DFT results

formula & space group & system & method & remark & result \\
\hline
BN (boron nitride) & - & recoil event initiated on the nitrogen sublattice, hexagonal BN structure, bonded to 3 B, 192-atom cell at 0 K, at r2SCAN+rVV10's lattice, kicked about 3° off [11-20], 33° from pointing at a bonded neighbour, on a line that passes 0.1 Å from the N atom 2.5 Å ahead, one trajectory after a recoil of 32.6 eV & HSE06 on r2SCAN geometries & not checked against measurements & potential energy over the perfect crystal's (at the trajectory's highest frame) 24.52 eV \\
hexagonal AlN (aluminum nitride) & P6$_3$mc & recoil event initiated on the aluminum sublattice, wurtzite structure, bonded to 4 N, 192-atom cell at 0 K, kicked about 3° off [000-1], 69° from pointing at a bonded neighbour, on a line that passes 0.2 Å from the N atom 3.1 Å ahead, one trajectory after a recoil of 106 eV & RPBE on r2SCAN geometries & not checked against measurements & potential energy over the perfect crystal's (at the trajectory's highest frame) 68.73 eV \\
cubic GaSb (gallium antimonide) & F-43m & recoil event initiated on the antimony sublattice, bonded to 4 Ga, 144-atom cell at 0 K, kicked about 3° off [-1-1-1], 3° from pointing at a bonded neighbour, on a line that passes 0.1 Å from the Ga atom 2.6 Å ahead, one trajectory after a recoil of 8.29 eV & r2SCAN molecular dynamics & - & potential energy over the perfect crystal's (at 78.62 fs) 3.24 eV; potential energy over the perfect crystal's (at 116.84 fs) 5.49 eV; potential energy over the perfect crystal's (at 172.91 fs) 6.15 eV; potential energy over the perfect crystal's (at 255.41 fs) 5.96 eV; potential energy over the perfect crystal's (at 382.91 fs) 5.81 eV; potential energy over the perfect crystal's (at 577.91 fs) 5.61 eV \\
InGaAs$_2$ & - & recoil event initiated on the indium sublattice, CuAu-ordered zinc blende structure, bonded to 4 As, 144-atom cell at 0 K, kicked about 3° off [001], 50° from pointing at a bonded neighbour, on a line that passes 2.0 Å from the As atom 1.7 Å ahead, one trajectory after a recoil of 18.8 eV & r2SCAN molecular dynamics & - & potential energy over the perfect crystal's (at 74.12 fs) 8.61 eV; potential energy over the perfect crystal's (at 112.09 fs) 11.42 eV; potential energy over the perfect crystal's (at 166.35 fs) 13.24 eV; potential energy over the perfect crystal's (at 254.4 fs) 12.70 eV; potential energy over the perfect crystal's (at 375.89 fs) 13.38 eV; potential energy over the perfect crystal's (at 563.39 fs) 11.77 eV \\
WSe$_2$ (tungsten diselenide) & - & recoil event initiated on the selenium sublattice, 2H polytype, bonded to 3 W, 150-atom cell at 0 K, at r2SCAN+rVV10's lattice, kicked about 3° off [000-1], 128° from pointing at a bonded neighbour, on a line that passes 0.2 Å from the W atom 4.9 Å ahead, one trajectory after a recoil of 46.9 eV & PBEsol on r2SCAN geometries & not checked against measurements & potential energy over the perfect crystal's (at the trajectory's highest frame) 31.72 eV \\
cubic InP (indium phosphide) & F-43m & recoil event initiated on the phosphorus sublattice, bonded to 4 In, 144-atom cell at 0 K, kicked along [0.75 0.4 1], 54° from pointing at a bonded neighbour, on a line that passes 1.4 Å from the P atom 3.9 Å ahead, one trajectory after a recoil of 10.9 eV & r2SCAN molecular dynamics & may be off, as a trajectory didn't conserve energy well & potential energy over the perfect crystal's (at 435.84 fs) 7.32 eV; potential energy over the perfect crystal's (at 654.97 fs) 7.34 eV; potential energy over the perfect crystal's (at 978.46 fs) 6.59 eV; potential energy over the perfect crystal's (at 1465.35 fs) 4.87 eV \\
cubic GaP (gallium phosphide) & F-43m & recoil event initiated on the gallium sublattice, bonded to 4 P, 144-atom cell at 0 K, kicked along [-1 0.15 0.55], 46° from pointing at a bonded neighbour, on a line that passes 1.1 Å from the P atom 4.4 Å ahead, one trajectory after a recoil of 27.1 eV & RPBE on r2SCAN geometries & not checked against measurements & potential energy over the perfect crystal's (at the trajectory's highest frame) 17.82 eV \\
HfO$_2$ (hafnia) & - & recoil event initiated on the hafnium sublattice, monoclinic baddeleyite structure, axes a < b < c, β = 99°, bonded to 7 O, 192-atom cell at 0 K, kicked along [-0.6 -0.44 1], 25° from pointing at a bonded neighbour, on a line that passes 0.9 Å from the O atom 2.0 Å ahead, one trajectory after a recoil of 17.2 eV & DFT (r2SCAN) & not checked against measurements; may be off, as a trajectory didn't conserve energy well & potential energy over the perfect crystal's (at the trajectory's highest frame) 11.82 eV \\
Si$_2$N$_2$O (disilicon dinitride oxide) & - & recoil event initiated on the nitrogen sublattice, sinoite structure, axes c < b < a, bonded to 3 Si, 200-atom cell at 0 K, kicked along [-0.36 -1 0.1], 69° from pointing at a bonded neighbour, on a line that passes 0.2 Å from the O atom 4.1 Å ahead, one trajectory after a recoil of 17.2 eV & RPBE on r2SCAN geometries & not checked against measurements & potential energy over the perfect crystal's (at the trajectory's highest frame) 14.08 eV \\